DFT results

Formula	Space group	System	experimental value	Method	Remark	Result
Ga$_5$P$_2$AsSb$_2$	Cm	-3% uniaxial strain along [001]	-	SevenNet-0 (machine-learned potential)	-	energy relative to the unstrained cell 4.738 meV/atom; uniaxial stress, positive in tension -2.045 GPa
BaSrZr$_2$O$_6$ (barium strontium zirconium oxide)	Pmm2	-	-	PBEsol	-	volume 14 Å³/atom
SnSi$_3$O$_8$	Immm	-1% biaxial strain in the (001) plane	-	PBEsol	-	mean electron mass 0.35 m_e
Ga$_3$InAs$_2$Sb$_2$	Amm2	-	-	PET-OMat-S (machine-learned potential)	-	energy of formation -0.2 eV/atom
TaVO5	P21/m	+0.5% uniaxial strain along [100]	-	PBEsol	-	lattice constant a 3.917 Å; lattice constant b 3.716 Å; lattice constant c 12.38 Å; density 5.749 g/cm³; mean distance to the nearest neighbour 1.799 Å; shortest distance from Ta to its first shell of neighbours 1.870 Å
intermetallic MnBi	P6$_3$/mmc	-	saturation moment per atom = 1.98 μB (low-temperature phase)	revTPSS	-	net moment 1.7 μB/atom
ZrTi$_5$N$_6$ (zirconium titanium nitride)	C2/m	+2% biaxial strain in the (001) plane, other dimensions held	-	SevenNet-l3i5 (machine-learned potential)	-	energy relative to the unstrained cell 16.07 meV/atom; mean in-plane stress, positive in tension 12.27 GPa
VTa$_3$Se$_{16}$I$_2$	F222	-	-	PET-OMat-S (machine-learned potential)	-	volume 28 Å³/atom
CuLiIBr	P3m1	-	-	PBEsol	-	density 4.458 g/cm³; mean distance to the nearest neighbour 2.499 Å; lattice constant a 4.205 Å; lattice constant c 6.746 Å; mean distance from the I site to its 4 nearest neighbours 2.627 Å
BaCrSb$_2$ (barium chromium antimonide)	I4/mmm	-	-	PBEsol	-	lattice constant a 4.322 Å; lattice constant c 24.64 Å; density 6.248 g/cm³; mean distance to the nearest neighbour 2.986 Å; shortest distance from Ba to its first shell of neighbours 3.491 Å; longest distance from Ba to its first shell of neighbours 4.322 Å
VTaO$_4$ (vanadium tantalum oxide)	Cmmm	at 15 GPa	-	PBEsol	-	lattice constant a 6.439 Å; lattice constant b 6.514 Å; lattice constant c 2.943 Å; density 7.962 g/cm³; mean distance to the nearest neighbour 1.939 Å; shortest distance from Ta to its first shell of neighbours 1.953 Å
BaCaMn$_2$O$_6$ (barium calcium manganese oxide)	P4/mmm	-	-	PBE	not the ground state	net moment 0.6 μB/atom
4H-SiC	-	-0.5% biaxial strain in the (10-10) plane	unstrained SiC (4H, P63mc): static permittivity = 9.8 (300 K)	PBEsol	-	static permittivity 11
MoSeTe	R3m	-	-	SevenNet-0+D3(BJ) (machine-learned potential)	-	bulk modulus 53 GPa
CdZnO$_2$ (cadmium zinc oxide)	P$\bar{4}$m2	-	-	LDA	-	density 6.621 g/cm³; mean distance to the nearest neighbour 2.023 Å; lattice constant a 3.304 Å; lattice constant c 9.638 Å; mean distance from the Cd site to its 4 nearest neighbours 2.150 Å
KLaZr$_2$O$_6$ (potassium lanthanum zirconium oxide)	I$\bar{4}$2m	-	-	LDA	-	hole mass (harmonic mean over directions) 1.247 m_e
TiHfCN	P4/mmm	-2.4% biaxial strain in the (100) plane	-	WC	-	density of states within about 0.2 eV of the Fermi level 0.298 states/eV per atom; mean Fermi velocity 6.602 10⁵ m/s
intermetallic CoAgAl	I4mm	+0.8% uniaxial strain along [001]	-	rev-vdW-DF2	-	volume 14 Å³/atom
Cs3NbO8	I-42m	-	-	vdW-DF-cx	-	elastic constant C33 46.58 GPa; elastic constant C44 9.15 GPa; Poisson's ratio (Hill average) 0.321; longitudinal speed of sound in a polycrystal 3.278 km/s; transverse speed of sound in a polycrystal 1.684 km/s; elastic Debye temperature 212.3 K
CdMg$_3$N$_2$I$_2$	Cmm2	+2.4% uniaxial strain along [010]	-	r2SCAN	-	calculated smallest direct gap 1.308 eV
intermetallic Ta$_3$Al$_5$	Pmmm	-2% biaxial strain in the (001) plane	-	PBE	-	lattice constant a 3.799 Å; lattice constant b 3.996 Å; lattice constant c 8.458 Å; density 8.766 g/cm³; mean distance to the nearest neighbour 2.748 Å; shortest distance from Al to its first shell of neighbours 2.728 Å
Nb$_2$CN	R$\bar{3}$m	+1.5% biaxial strain in the (10-10) plane	-	MS2	-	density of states within about 0.2 eV of the Fermi level 0.304 states/eV per atom; mean Fermi velocity 7.341 10⁵ m/s
Sc$_2$Ga$_2$YN$_5$ (scandium gallium yttrium nitride)	I$\bar{4}$m2	-	-	LDA	doubtful: it includes the strain energy of another functional's geometry	energy of formation -1.4 eV/atom
ZnSn$_5$O$_6$ (zinc tin oxide)	Cm	-	-	MACE-MPA-0+D3(BJ) (machine-learned potential)	-	volume 18 Å³/atom